Calculated properties

* Rb2Sn2O3 (R-3m), neutral O vacancy, 28-atom cell, from the pure elements: SevenNet-l3i5 (machine-learned potential) E<sub>f</sub> 3.69 eV
* Pb4SSeTe2 (R-3m, no. 166), neutral Pb vacancy defect (v_Pb) (next to 3 Se and 3 Te), 32-atom host supercell, chemical potentials taken from the elemental phases: r2SCAN meta-GGA E<sub>f</sub> 2.41 eV
* AuInTe2 (Pbcn), neutral Te-on-Au antisite, 32-atom cell, from the pure elements: HSE06+D3(BJ) (remark: doubtful: it includes the strain energy of another functional's geometry) E<sub>f</sub> 0.80 eV
* tetragonal Tl<sub>2</sub>PdCuF<sub>6</sub> (I4/mmm, #139), F<sub>i</sub><sup>0</sup>, 30-site supercell, all Δμ = 0 relative to the elemental phases: r2SCAN meta-GGA (remark: doubtful: it includes the strain energy of another functional's geometry) E<sub>f</sub> -0.19 eV
* galena (PbS) (Fm-3m), neutral Li interstitial, 32-atom cell, Pb-rich: MACE-MPA-0 (machine-learned potential) E<sub>f</sub> -0.68 eV
* trigonal Nb<sub>10</sub>Si<sub>6</sub>C (P-31m, #162), Si<sub>Nb</sub><sup>0</sup> (site 1 of 3), 34-site supercell, all Δμ = 0 relative to the elemental phases: PET-OMAD-S (machine-learned potential) E<sub>f</sub> 1.29 eV
* tetragonal SrMg<sub>6</sub>Al<sub>2</sub> (P4/mmm, #123), Vac<sub>Mg</sub><sup>0</sup> (site 2 of 3), 72-site supercell, all Δμ = 0 relative to the elemental phases: r2SCAN meta-GGA E<sub>f</sub> 0.92 eV
* BaCa2LaAg4 (R-3m), neutral La-on-Ca antisite, 32-atom cell, from the pure elements: HSE06 hybrid DFT (remark: doubtful: it includes the strain energy of another functional's geometry) E<sub>f</sub> 0.20 eV
* trigonal ZnGa<sub>2</sub>GeO<sub>6</sub> (P-3m1, #164), Ga<sub>Zn</sub><sup>0</sup>, 40-site supercell, all Δμ = 0 relative to the elemental phases: r2SCAN meta-GGA E<sub>f</sub> -0.93 eV
* tetragonal Mg<sub>2</sub>Au<sub>4</sub>AgZn (P4/mmm, #123), N<sub>i</sub><sup>0</sup>, 32-site supercell, all Δμ = 0 relative to the elemental phases: PET-MAD-S 1.6 (machine-learned potential) E<sub>f</sub> 1.84 eV
* tetragonal La<sub>2</sub>Mn<sub>3</sub>RhP<sub>4</sub> (P-4m2, #115), Vac<sub>P</sub><sup>0</sup> (next to 4 Mn), 30-site supercell, all Δμ = 0 relative to the elemental phases: r2SCAN meta-GGA (remark: doubtful: the cells may be in different spin or electronic states, so their differences needn't come from the stated change) E<sub>f</sub> 0.96 eV
* rhombohedral Al<sub>2</sub>PAs (R3m, #160), Vac<sub>As</sub><sup>0</sup> (site 4 of 4), 48-site supercell, all Δμ = 0 relative to the elemental phases: optB88-vdW (remark: doubtful: it includes the strain energy of another functional's geometry) E<sub>f</sub> 3.64 eV
* Sc3GaO6 (Cmc21), neutral O vacancy (site 1 of 4), 40-atom cell, from the pure elements: SevenNet-0 (machine-learned potential) E<sub>f</sub> 4.91 eV
* A15 iron, Vac<sub>Fe</sub><sup>0</sup> (12-fold site), 32-site supercell, all Δμ = 0 relative to the elemental phases: SevenNet-l3i5 (machine-learned potential) E<sub>f</sub> 1.60 eV
* NbMo3S2Se6 (P3m1), neutral Mo interstitial, 36-atom cell, from the pure elements: rev-vdW-DF2 E<sub>f</sub> 1.41 eV
* monoclinic Ti<sub>5</sub>Ni<sub>5</sub>Ge<sub>6</sub> (Pm, #6), Ti<sub>Ni</sub><sup>0</sup> (site 4 of 4), 32-site supercell, all Δμ = 0 relative to the elemental phases: r2SCAN meta-GGA E<sub>f</sub> -0.65 eV
* tetragonal La<sub>2</sub>Pd<sub>4</sub>Zn<sub>3</sub>In (P-4m2, #115), La<sub>Pd</sub><sup>0</sup> (site 2 of 3), 30-site supercell, all Δμ = 0 relative to the elemental phases: r2SCAN meta-GGA (remark: doubtful: the cell's symmetry or starting geometry may have kept it from a lower structure) E<sub>f</sub> 2.06 eV
* AcHgO6I (P312), neutral H interstitial, 27-atom cell, from the pure elements: DFT (PBEsol) E<sub>f</sub> 1.80 eV
* trigonal NbCoP (P31m, #157), Vac<sub>Nb</sub><sup>0</sup>, 27-site supercell, all Δμ = 0 relative to the elemental phases: r2SCAN meta-GGA E<sub>f</sub> 1.54 eV
* rhombohedral Ta<sub>2</sub>RuCoSi<sub>2</sub> (R-3m, #166), H<sub>i</sub><sup>0</sup>, 24-site supercell, all Δμ = 0 relative to the elemental phases: r2SCAN+SOC (remark: doubtful: it includes the strain energy of another functional's geometry) E<sub>f</sub> -0.11 eV
* monoclinic Co<sub>3</sub>Pd<sub>2</sub>Ni<sub>5</sub> (Cm, #8), Vac<sub>Pd</sub><sup>0</sup> (next to 2 Co, 6 Ni and 5 Pd), 30-site supercell, all Δμ = 0 relative to the elemental phases: HSE06 hybrid DFT (remark: doubtful: it includes the strain energy of another functional's geometry) E<sub>f</sub> 0.51 eV
* tetragonal MgY<sub>2</sub>Pd<sub>3</sub>Al<sub>4</sub> (P-4m2, #115), Vac<sub>Al</sub><sup>0</sup> (site 3 of 3), 30-site supercell, all Δμ = 0 relative to the elemental phases: r2SCAN meta-GGA E<sub>f</sub> 0.66 eV
* rhombohedral RbTlBr<sub>3</sub> (R-3, #148), Vac<sub>Tl</sub><sup>0</sup> (site 2 of 2), 40-site supercell, all Δμ = 0 relative to the elemental phases: r2SCAN meta-GGA E<sub>f</sub> 2.15 eV
* YScAgCu (P4mm), neutral Y-on-Sc antisite, 32-atom cell, from the pure elements: DFT-LDA (remark: doubtful: it includes the strain energy of another functional's geometry) E<sub>f</sub> -0.24 eV